Crystal & Symmetry & Functional & Computed band gap [eV] \\
\hline
CsRbCl2 & P4/mmm & HSE06 & 6.59 \\
F$_{5}$LuMg & Pmma, #51 & HSE06 & 8.00 \\